Y6GeAs2S3 (space group C2/m); r2SCAN meta-GGA; elastic constant C$_{46}$: -9.2 GPa
Pt$_2$CoTe$_6$ (space group C2/m); r2SCAN+rVV10; Co 3d projected DOS at the Fermi level (states/eV per Co atom): 0.29; Pt 5d projected DOS at the Fermi level (states/eV per Pt atom): 0.078; Te 5s projected DOS at the Fermi level (states/eV per Te atom): 0.004; Te 5p projected DOS at the Fermi level (states/eV per Te atom): 0.39
Au$_3$Mn$_2$ (space group I4/mmm); r2SCAN meta-GGA; logarithmic volume derivative of the magnetic moment: 0.33; K: 125 GPa
Pt$_2$PaLaGe$_2$ (space group P$\bar{3}$m1); r2SCAN meta-GGA; electron occupation of the 5f subshell per protactinium atom: 1.7; occupied Pa 5f band center relative to the Fermi level: -1.45 eV; electron occupation of the 5d subshell per platinum atom: 8.8; occupied Pt 5d band center relative to the Fermi level: -3.90 eV; electron occupation of the 4s subshell per germanium atom: 1.3; occupied Ge 4s band center relative to the Fermi level: -8.79 eV
Ba$_2$SiO$_4$ (space group P2$_1$/m); r2SCAN meta-GGA; band-gap shift per unit pressure: 246 meV/GPa; calculated band gap volume deformation potential: -6.90 eV; calculated slope of the minimum direct gap vs. ln(V/V$_0$): -7.41 eV; K: 28.0 GPa
CrMnIrSi (space group F-43m); r2SCAN with spin–orbit coupling; total spin magnetisation (μ₀M_spin): 0.46 T
Sr2YUO6 (space group P21/c); r2SCAN+U; electron effective mass at 8° from c*: 1.8 m_0; electron effective mass along [010]: 2.3 m_0; electron effective mass m$_e$* at 8° from a: 2.6 m_0
Rb4FeTeCl12 (space group P4/mmm); r2SCAN+U+rVV10; mean atomic volume: 27.4 A^3/atom